First-principles data

Substitutional phosphorus on the tellurium site (P_Te) in wurtzite MgTe (under -0.75% of biaxial strain in the (0001) plane, 5.56% P) was studied in WC (remark: doubtful), where its net spin moment of the cell equals 0.232 μB and its largest spin moment on one atom equals 0.075 μB.
A neutral Se vacancy in Se [P3121] (27-atom cell) was studied in PBE+D3(BJ) (remark: doubtful: the moment doesn't fit the electron count, so bands are partly filled on this k-mesh), where its net spin moment of the cell equals 0.525 μB and its largest spin moment on one atom equals 0.070 μB.
A neutral zinc vacancy (V_Zn) in rhombohedral MgO2Zn [R-3m, no. 166] (52-atom cell) was studied in PBEsol+U (remark: doubtful: the moment doesn't fit the electron count, so bands are partly filled on this k-mesh), where its net spin moment of the cell equals 1.519 μB and its largest spin moment on one atom equals 0.083 μB.
A neutral chlorine vacancy (V_Cl) (next to 2 Br, 4 Cl, 4 Cs and 4 Rb) in orthorhombic Br2Cl3Cs3IRb3 [Cmm2, no. 35] (36-atom cell) was studied in RPBE (remark: doubtful: the moment doesn't fit the electron count, so bands are partly filled on this k-mesh), where its net spin moment of the cell equals 0.833 μB and its largest spin moment on one atom equals 0.095 μB.
Substitutional arsenic on the sulfur site (As_S) in a sheet of Cu2S4W (12.5% As) was studied in DFT (PBEsol), where its net spin moment of the cell equals 1 μB and its largest spin moment on one atom equals 0.205 μB.
A neutral carbon vacancy (V_C) (site 2 of 2) in graphite (C) [P63/mmc, no. 194] (36-atom cell) was studied in DFT (r2SCAN) (remark: doubtful), where its net spin moment of the cell equals 2 μB.
Within DFT (PBEsol), a neutral hafnium vacancy (V_Hf) in tetragonal HfO2 (24-atom cell) is found to have a net spin moment of the cell of 4 μB and a largest spin moment on one atom of 0.546 μB.
Substitutional iron on the manganese site (Fe_Mn) in 2-MnP4 (16.7% Fe) was studied in DFT (LDA), where its net spin moment of the cell equals 1 μB and its largest spin moment on one atom equals 0.600 μB.
A neutral lanthanum vacancy (V_La) (7-fold site) in orthorhombic La2O7Ti2 [Cmc21, no. 36] (44-atom cell) was studied in DFT (PBE), where its net spin moment of the cell equals 1 μB and its largest spin moment on one atom equals 0.516 μB.
Substitutional nitrogen on the oxygen site (N_O) (next to 2 Hf and 1 Ti) in tetragonal Hf2O8TiZr [P-4m2, no. 115] (1 in 16) was studied in DFT (LDA), where its net spin moment of the cell equals 1 μB and its largest spin moment on one atom equals 0.471 μB.
Substitutional boron on the beryllium site (B_Be) in SiS2-type BeBr2 (25% B) was studied in PBE+D3(BJ), where its net spin moment of the cell equals 1 μB.
Within DFT (PBEsol), Sb substituting for S (next to 1 Mg and 3 Zn) in Mg2Zn2S3Se [P3m1] (under +1.6% of biaxial strain in the (0001) plane (on the ordered crystal's own axes), 16.7% Sb) (remark: doubtful) is found to have a net spin moment of the cell of 0.306 μB and a largest spin moment on one atom of 0.113 μB.
Within DFT (PBE), N substituting for O (next to 1 Al) in AlYO3 [P3m1] (8.33% N) is found to have a net spin moment of the cell of 1 μB and a largest spin moment on one atom of 0.506 μB.
A neutral lithium vacancy (V_Li) in rhombohedral LiNbO3 [R3c, no. 161] (40-atom cell) was studied in DFT (PBE), where its net spin moment of the cell equals 1 μB and its largest spin moment on one atom equals 0.104 μB.
Within DFT (LDA), a neutral arsenic vacancy (V_As) (site 1 of 3) in triclinic Al5As3PSb [P1, no. 1] (30-atom cell) (remark: doubtful: the moment doesn't fit the electron count, so bands are partly filled on this k-mesh) is found to have a net spin moment of the cell of 0.666 μB and a largest spin moment on one atom of 0.123 μB.
Substitutional mercury on the gallium site (Hg_Ga) in rhombohedral AlGaO3 [R-3, no. 148] (1 in 8) was studied in DFT (PBEsol), where its net spin moment of the cell equals 1 μB and its largest spin moment on one atom equals 0.183 μB.
A neutral cobalt vacancy (V_Co) in O3-type CoNaO2 (28-atom cell) was studied in DFT (PBEsol), where its net spin moment of the cell equals 2.998 μB and its largest spin moment on one atom equals 0.356 μB.
Within DFT (PBEsol), substitutional lead on the indium site (Pb_In) (next to 4 As) in tetragonal As2In3P [I-4m2, no. 119] (under -1.5% of biaxial strain in the (001) plane, 16.7% Pb) (remark: doubtful) is found to have a net spin moment of the cell of 0.246 μB and a largest spin moment on one atom of 0.025 μB.
Within DFT (r2SCAN), a neutral cadmium vacancy (V_Cd) in orthorhombic CdO2Zn [Pmm2, no. 25] (under +1% of biaxial strain in the (100) plane (on the ordered crystal's own axes), 32-atom cell) is found to have a net spin moment of the cell of 2 μB and a largest spin moment on one atom of 0.313 μB.
A neutral Zn vacancy in ZnSnAs2 [P3m1] (36-atom cell) was studied in DFT (LDA) (remark: doubtful), where its net spin moment of the cell equals 0.174 μB and its largest spin moment on one atom equals 0.033 μB.
Neutral lithium on the lead site (Li_Pb) in hexagonal Li2MgPb [P63/mmc, no. 194] (24-atom cell) was studied in DFT (PBEsol) (remark: doubtful: the moment doesn't fit the electron count, so bands are partly filled on this k-mesh), where its net spin moment of the cell equals 1.152 μB and its largest spin moment on one atom equals 0.026 μB.
A neutral oxygen vacancy (V_O) (site 3 of 6) in monoclinic Gd3LaO6 [Pm, no. 6] (30-atom cell) was studied in DFT (PBE), where its net spin moment of the cell equals 63 μB and its largest spin moment on one atom equals 6.769 μB.
Within mBJ, Ag substituting for Ca in SrCaAsI [Pmm2] (under +1% of biaxial strain in the (001) plane (on the ordered crystal's own axes), 12.5% Ag) is found to have a net spin moment of the cell of 1 μB and a largest spin moment on one atom of 0.165 μB.
Within DFT (r2SCAN), substitutional chlorine on the oxygen site (Cl_O) (site 2 of 3) in orthorhombic HfO8Ti3 [C222, no. 21] (1 in 24) (remark: doubtful) is found to have a net spin moment of the cell of 0.481 μB and a largest spin moment on one atom of 0.103 μB.